DFT results

With r2SCAN+rVV10, we obtain for C₁₂H₁₂Cl₄N₂O₂U in P1̄ a splitting of the top two valence bands of 0.10 eV.

With r2SCAN+rVV10, we obtain for Nd₂(XeF₂)₅(AsF₆)₆ in C2/m a splitting of the top two valence bands of 0.01 eV.

Calculations on ordered ZnSe₀.₈₇₅S₀.₁₂₅ in F4̄3m with r2SCAN yield a splitting of the top two valence bands of 0.00 eV.

Calculations on Pd₂SeBr₂ in I4₁/amd with r2SCAN+rVV10 yield a splitting of the top two valence bands of 0.00 eV.